Calculations on the reaction Rh(hfac)(CO)2* + H* → Rh(CO)2* + Hhfac* on Rh(100) (Hhfac: hexafluoroacetylacetone (enol), hfac: hexafluoroacetylacetonate) with optB88-vdW//rev-vdW-DF2 (remark: this method puts whole depositions too far uphill) yield a ΔEr (each adsorbed species calculated separately) of 0.10 eV.
Calculations on the reaction AlH2(CH3)* → AlH(CH3)* + H* on Al-terminated D023-ZrAl3(110) with harmonic transition-state theory on RPBE//rev-vdW-DF2 yield a log10 k_fwd (s⁻¹) at 200 °C of 10.5, a log10 k_fwd (s⁻¹) at 300 °C of 11.1, a log10 k_fwd (s⁻¹) at 400 °C of 11.5, a log10 of the site-normalized backward rate constant in s⁻¹ at unit coverages, 300 °C of 11.7 and a log10 of the reaction probability per incident gas molecule at 300 °C of 0.0.
Calculations on B on Si's site next to interstitial Na in α-quartz SiO2 (P3221) (charge +1, spin 1/2, about C1 symmetry) with r²SCAN on HSE06 geometries (remark: not fully relaxed) yield a sum of B atomic spin populations of 0.00 electrons, a sum of Na atomic spin populations of 0.00 electrons, a sum of O atomic spin populations of 1.01 electrons and a sum of Si atomic spin populations of -0.01 electrons.
Calculations on a free-standing (112) nanofilm (thickness 1.09 nm) of niobium monophosphide (I4₁md) (10 atomic planes, asymmetric terminations, Nb-terminated upper surface with an ordered array of 3.4 N adatoms per nm², 300 K, current parallel to [1-10], site-projected within atomic spheres) with r²SCAN (remark: magnetic here, unlike the bulk, perhaps spuriously; functionals differ widely on its moments) yield a ballistic conductance projected onto layer 6 from the top (P), normalised to the total of 0.7 %, a ballistic conductance projected onto layer 7 from the top (Nb), normalised to the total of 10.8 %, a ballistic conductance projected onto layer 8 from the top (P), normalised to the total of 0.8 %, a ballistic conductance projected onto layer 9 from the top (Nb), normalised to the total of 35.1 % and a ballistic conductance projected onto layer 10 from the top (P), normalised to the total of 2.1 %.
Calculations on o-Hf₀.₅Zr₀.₅O₂ (Pca2₁, polar) (ε = +1% (biaxial), (011) film, Hf₁₆Zr₁₆O₆₄ SQS supercell, uniform P reversal, oxygen moving across the cation planes via a Pbcm structure) with r²SCAN (remark: not checked against measurements) yield a polarization reversal barrier of 162.9 meV per formula unit and a switched charge density along c divided by two (Ps) of 70.2 μC/cm2.
Calculations on the aqueous cleavage of the Ge-Ge bond of Ge(GeH3)(OH)2-GeH3 (a cluster model of germanium) by HF (no further explicit waters, etchant at 1 mol/L, direct path with no adduct) with ωB97M-V/C-PCM//B3LYP-D4 (remark: this method missed its lab check; ωB97M-V's barriers for Ge and SiGe are far above those from measured etch rates) yield a ΔG‡ at 25 °C (maximum rise in G from the reactants or any prior minimum) of 185.8 kJ/mol and a log10 k (Eyring, per bond, k in s⁻¹, 25 °C, 1 M etchant) of -19.8.
With PBEsol, we obtain for random substitution of ruthenium by molybdenum in elemental ruthenium (P6₃/mmc) (6.2 for every 100 atomic sites of the perfect crystal) a typical Mo–Mo nearest-neighbor distance of 3.58 Å, a typical shortest Mo–Ru distance for each Mo atom of 2.63 Å and a typical Ru–Ru nearest-neighbor distance of 2.62 Å.
Calculations on Nb on Zr's site in monoclinic ZrO2 (P21/c) (charge 0, spin 1/2, about C1 symmetry, nucleus: Nb with 7 O at 2.00 to 2.27 Å, part of the defect and with the most spin) with PBEsol on HSE06 geometries (remark: transition-metal guests' couplings missed their lab check; much of the isotropic part may be the PAW potential's error; the PAW potential put a test molecule's isotropic part far off; the orbital term is left out, and may be large) yield an isotropic part of the ⁹³Nb hyperfine tensor of -126 MHz.
With ωB97X-D3(BJ), we obtain for the gas-phase protonolysis TS for IrCl₃ + HN(CH₃)₂ → Ir(N(CH₃)₂)Cl₂ + HCl (via the spin-singlet route) a breaking Ir–Cl bond length of 2.45 Å, an Ir-Cl Mayer bond order (breaking bond) of 0.40, a breaking H–N bond length of 2.09 Å, a H-N Mayer bond order (breaking bond) of 0.06, a length of the forming Ir–N bond of 1.95 Å and a Mayer bond order of the forming Ir-N bond of 0.98.
With LDA on rescaled PBEsol geometries, we obtain for the [0-11]-oriented step edge, as found on vicinal surfaces inclined toward (100), on the (211) face of wolfram (Im-3m) (obtained from the unreconstructed stepped (12 5 5) surface with single-layer steps and 15.5 Å terraces) (remark: such dipoles came out smaller than the few measured ones) a step dipole moment per repeat unit (positive when it reduces the work function) of 0.199 D.
Calculations on an O atom (neighbours In at 2.05 Å (which has 4 O), In at 2.19 Å (5 O), In at 2.22 Å (6 O)) in amorphous In-Ga oxide (In:Ga = 1:1) (defect-free, quenched sample 6, 1 eV broadening, energy scale calibrated to ZnO's measured peak) with r²SCAN with a full core hole (remark: not checked against measurements; a learned potential made the glass) yield an O K-edge XANES peak height (absolute cross section, peak 1 of 3) of 0.87 Mb, an O K-edge XAS peak cross-section (peak 2 of 3) of 0.85 Mb and an O K-edge XANES peak cross-section (peak 3 of 3) of 0.41 Mb.
Calculations on oxygen outdiffusion at the copper (100) surface (adsorbed oxygen at 5.1 atoms per nm² (3 per cell), only the most loosely bound atom below the surface, moving from its most favorable site between 2.15 and 4.3 Å deep to the most favorable one at most 2.15 Å deep) with r²SCAN+rVV10 on rescaled rev-vdW-DF2 geometries (remark: not checked against measurements; not the effective barrier, as the route passes a lower minimum that would trap the atom) yield a transition-state energy relative to the initial state, excluding zero-point energy of 0.35 eV.
With rev-vdW-DF2//r²SCAN+rVV10, we obtain for adsorption structure of SiI₄ on bare, non-hydroxylated m-HfO₂(-111) (molecularly adsorbed at 0.76 per nm²) (remark: not checked against measurements; at best metastable, as a reacted form is lower in r2SCAN+rVV10) an adsorbate binding energy Eb (more negative = stronger binding) of -0.86 eV.
Calculations on aqueous [Cu(C6H5O3)(H2O)4]⁺ (octahedral, doublet, ligand bound by 1 carbonyl O and 1 phenolic O; ligand, in any protonation state: maltolate) with ωB97M-V/SMD//B3LYP-D4 with no outer waters yield a Wiberg bond order from Cu to the ligand's phenolic O of 0.27, a Wiberg bond order from Cu to the ligand's carbonyl O of 0.22, a minimum Cu–water Wiberg bond order of 0.06 and a max. WBI(Cu–OH2) of 0.15.
With r²SCAN, we obtain for a Zn atom (bonded to 4 O; 2.81 Å from the defect) at an O vacancy holding two H (charge 0; as two H on metals; the missing O was bonded to 3 Ga; nearest metals Ga at 1.7 Å, Ga at 1.9 Å, Ga at 2.1 Å, Zn at 2.9 Å and Ga at 3.0 Å) in non-crystalline Ga-Zn oxide of metal composition Ga:Zn = 5:1 (remark: not checked against measurements; a learned potential made the glass; with the core hole its sign may differ) a Zn 1s binding energy shift in the initial-state approximation, relative to the Zn mean in the pristine film of 0.38 eV and a Zn 1s binding energy shift in the initial-state approximation, relative to the same atom without the defect of -0.12 eV.
Calculations on the point defect Tc(Al) in aluminium nitride (net magnetization 1 μB (q = +1), 0 μB (q = 0)) with r²SCAN + one-dimensional multiphonon theory with HSE06 coupling (remark: other routes probably dominate; such values missed their lab check badly, and real capture can be far faster) yield a direct MPE electron capture cross section at 300 K (initial charge +1) of 1.5e-24 cm².
Calculations on a single Co adatom on Mo(110) with 0.25 ML Ta substituted into the top layer with PBEsol (remark: the same calculation in r2SCAN+rVV10 missed its lab check on metal adatoms; functionals disagree on its spin; the added element's arrangement is assumed) yield an energy change on adsorbing an isolated atom on the surface (negative if bound) of -5.252 eV.
Calculations on Cu substituting for Sc at the coincidence interface of Al3Sc(111) with Si-terminated 3C-SiC(111) (substituting on the most compressed Sc site, one solute atom per 1.16 nm², matched at 4:13 surface cells, rotated by 13.9°, SiC strained by 4.1% and 4.1%) with r²SCAN (remark: not checked against measurements; an idealized interface, with no sites tried inside the SiC) yield a solute binding energy relative to a substitutional site in bulk Al₃Sc, negative if bound of -1.53 eV.
With r²SCAN, we obtain for an O atom (neighbours Zn at 1.93 Å (which has 4 O), In at 2.10 Å (5 O), In at 2.16 Å (5 O); 2.26 Å from the defect) at an O vacancy holding one H (charge +1; as H on metal; the missing O was bonded to 2 In and 1 Ga; nearest metals Ga at 1.9 Å, In at 1.9 Å, In at 2.5 Å, Ga at 2.9 Å and Zn at 3.0 Å) in amorphous multicomponent oxide with In, Ga and Zn cations in a mole ratio of 2:3:1 (remark: such values missed their lab check; a learned potential made the glass) a C_Q(¹⁷O) of 3.12 MHz and an asymmetry parameter of the nuclear quadrupole interaction of 0.68.
With PBEsol with a finer k-mesh on r²SCAN+rVV10 geometries, we obtain for a zero-bias (short-circuit) capacitor with Rh(110) contacts on both faces of a P42/nmc HfO₂(100) layer (d = 8 cation planes, strain-clamped to the polar phase, pseudocubic (pc) setting, in-plane 4-fold axis along the polar phase's long axis, fcc Rh coherently strained to it, sharp single-domain model) (remark: not checked against measurements) a total energy of the capacitor minus that of its polar-film counterpart of 73 meV per formula unit.
With HSE06, we obtain for an O vacancy in amorphous In2O3 (in cells of 150 atoms) (mean over sites, Fermi level at the conduction band minimum, against ½O2) (remark: a learned potential made the glass; not checked against measurements; some of its traps are shallow in r2SCAN, and may ionise in a larger cell) a defect formation energy, q = 0 of 3.12 eV.
Calculations on C on S's site next to N on S's site in 2H-MoS2 (P63/mmc) (2H polytype, at the measured lattice, charge -1, C3v symmetry, local vibrational mode: the 2nd highest of 4, shared by the defect's C and N) with r²SCAN yield a ν_harm(¹⁵N) − ν_harm(¹⁴N) for isotopic substitution of the defect N of -9.3 1/cm and a harmonic vibrational frequency shift on substituting ¹³C for the defect's ¹²C of -15.8 1/cm.
Calculations on Ge(Y)–N(O) in cubic yttrium sesquioxide (Ia-3) (C1-symmetric defect with net charge -2) with HSE06 at r²SCAN's lattice yield a nitrogen–germanium bond distance in the defect center of 1.843 Å.
With HSE06, we obtain for vacant O site near the boundary between non-crystalline HfO₂ and non-crystalline In₂O₃ (site in the amorphous HfO₂ film, 1.0 Å off interface 1, bonds to 3 hafnium and 1 indium) (remark: one site in one model; one charge is only metastable; not converged with the cell's size; a lower structure may be missing; this method missed its lab check; includes rebonding) a vertical trap level ET − EV(a-In₂O₃) for charge +1 → +2 of 2.11 eV, an ionic relaxation energy in charge state +2 after a vertical transition from charge state +1 of 1.01 eV and a configuration-coordinate difference ΔQ between the +2 and +1 charge states of 6.6 amu^½ Å.
With DD-r²SCAN, we obtain for B(Si)–C(Si) in beta-trisilicon tetranitride (total magnetic moment 2 μB for q = +1 and 1 μB for q = 0, metastable configuration at q = 0) (remark: from an extrapolated curve; such barriers missed their lab check, and real ones can be far lower) a classical hole trapping barrier from configuration-coordinate potential energy curves, defect charge 0 before capture of 0.05 eV.
Calculations on a Si atom (bonded to 4 N at 1.69 to 1.81 Å; 1.7 Å from the defect's centre; 3.0 Å into the amorphous Si3N4 from the interface at the N face (000-1) of Al0.25Ga0.75N) at an N vacancy (charge +3; 4.0 Å into the amorphous Si3N4 from the interface at the N face (000-1) of Al0.25Ga0.75N) in a stack of Si₃N₄ on polar Al₀.₂₅Ga₀.₇₅N surfaces with r²SCAN ΔSCF on HSE06 geometries (remark: atoms' shifts narrowly missed their lab check; one small model of the interface; the frozen core made Si's shifts 12% too large in test molecules) yield a ΔEB(Si 2p) referenced to the average line position inside the a-Si₃N₄ layer without the defect of 1.10 eV.
With r²SCAN, we obtain for the point defect Sn(O) in iridium(IV) oxide (P4₂/mnm) (chemical-potential range limited by precipitation of the pure elements or by vacancies forming spontaneously, without other compounds as competing phases) (remark: not checked against measurements) a dissolution energy of Sn from bulk Sn (Ir-rich) of 4.84 eV and a dissolution energy of Sn from bulk Sn (O-rich) of 6.27 eV.
Calculations on an O atom (bonded to 2 In and 2 Zn; to 1 In and 2 Zn without the defect; 3.12 Å from the defect) at an O vacancy with one H 2.7 Å away (charge -1; as H on metal; the missing O was bonded to 1 In, 1 Ga and 1 Zn; the metals nearest to the vacant site are Ga at 1.6 Å, Zn at 1.7 Å, In at 2.3 Å, Zn at 3.2 Å and Zn at 3.7 Å) in amorphous multicomponent oxide with In, Ga and Zn cations in a mole ratio of 5:1:6 with HSE06 on r²SCAN geometries (remark: such values missed their lab check; a learned potential made the glass; it may ionize in a larger cell; metals trap two of the electrons, and in HSE06 such forms are almost never as stable as charge +1) yield a C_Q(¹⁷O) of 3.09 MHz.
Calculations on a Zn atom (bonded to 5 O; to 4 O without the defect; 3.77 Å from the defect) at interstitial H (charge -1; as H on metal; nearest metals Ga at 1.5 Å, Ga at 2.6 Å, Zn at 2.9 Å, Zn at 3.0 Å and Ga at 3.1 Å) in non-crystalline Ga-Zn oxide of metal composition Ga:Zn = 1:2 with r²SCAN (remark: such values missed their lab check; a learned potential made the glass; usually not the lowest form at this charge; includes a lasting rearrangement of the glass) yield a ⁶⁷Zn quadrupole coupling constant (C_Q) of -22.6 MHz and an asymmetry parameter of the nuclear quadrupole interaction of 0.64.
Calculations on the gas-phase reaction MoCl5(PH3) → MoCl5 + PH3 with ωB97M-V//PBE0-D3(BJ) (remark: this method missed its lab check) yield a Gibbs free energy of reaction at 298 K and 1 bar of 16 kJ/mol, a Gibbs free energy of reaction at 500 K and 1 bar of -15 kJ/mol and a Gibbs free energy of reaction at 700 K and 1 bar of -46 kJ/mol.
Calculations on an O atom (bonded to 2 In, 1 Ga and 1 Zn at 1.93 to 2.21 Å) in amorphous multicomponent oxide with In, Ga and Zn cations in a mole ratio of 3:2:1 (quenched, defect-free, sample ID 5) with r²SCAN with semicore states (remark: such values missed their lab check; a learned potential made the glass) yield a C_Q(¹⁷O) of 2.79 MHz.
Calculations on a Pd adatom on Au(111) with r²SCAN+rVV10 yield an adatom–Au bond length (shortest) at the lowest-barrier diffusion transition state of 2.58 Å, a height above the topmost atom of the clean surface at the saddle point of the lowest-barrier hop of 1.87 Å, a Bader charge at the saddle point for the most favorable hop of 0.07 e and a size of the adatom's Hirshfeld spin moment at the activated state of the easiest hop of 0.00 Bohr magnetons.